{"formula": "Ag2Sb2MnSe6", "sg": "C2/c", "xc": "DFT (PBEsol)", "E_form [eV/atom]": -0.22}
{"formula": "cubic InIrMn2", "sg": "F-43m", "xc": "SevenNet-l3i5 (machine-learned potential)", "E_form [eV/atom]": -0.01}
{"formula": "orthorhombic PbTi5", "sg": "Cmmm", "xc": "DFT (PBEsol)", "E_form [eV/atom]": -0.08}
{"formula": "orthorhombic Au5Fe2Si", "sg": "Pbam", "xc": "hybrid DFT (HSE06)", "remark": "not the ground state; doubtful: it includes the strain energy of another functional's geometry", "E_form [eV/atom]": 0.05}
{"formula": "CdHg2ZnTe4", "sg": "R3m", "xc": "MACE-MPA-0 (machine-learned potential)", "E_form [eV/atom]": -0.33}
{"formula": "tetragonal Au4MgP2", "sg": "P4_2/mnm", "xc": "MACE-MPA-0 (machine-learned potential)", "E_form [eV/atom]": -0.03}
{"formula": "tetragonal Ga2ZnAu9", "sg": "P4/mmm", "xc": "DFT (LDA)", "E_form [eV/atom]": -0.08}
{"formula": "NaLiSn4Cl10", "sg": "I422", "xc": "DFT (PBEsol)", "E_form [eV/atom]": -1.21}
{"formula": "tetragonal Mg3Ir4Fe", "sg": "P4/mmm", "xc": "r²SCAN+rVV10", "E_form [eV/atom]": -0.26}
{"formula": "tetragonal Ni9PdFeMn", "sg": "P4mm", "xc": "DFT (r2SCAN)", "remark": "doubtful: it includes the strain energy of another functional's geometry", "E_form [eV/atom]": -0.09}
{"formula": "monoclinic In6Te2S", "sg": "C2/m", "xc": "PET-OMat-S (machine-learned potential)", "E_form [eV/atom]": -0.24}
{"formula": "orthorhombic GeH3BrClF", "sg": "Pnma", "xc": "rVV10", "E_form [eV/atom]": -0.46}
{"formula": "MnB", "sg": "I41/amd", "xc": "PET-OMat-S (machine-learned potential)", "E_form [eV/atom]": -0.52, "observed": "MnB (Pnma): formation enthalpy -75.3 kJ/mol (298 K)"}
{"formula": "SrNi2Sn2", "sg": "I4/mmm", "xc": "DFT (PBEsol)", "E_form [eV/atom]": -0.42}
{"formula": "orthorhombic AgPd4Mo", "sg": "Pmmm", "xc": "MACE-MPA-0 (machine-learned potential)", "E_form [eV/atom]": -0.06}
{"formula": "tetragonal NiPt3Fe4", "sg": "I4/mmm", "xc": "SOGGA11", "remark": "doubtful: it includes the strain energy of another functional's geometry", "E_form [eV/atom]": -0.23}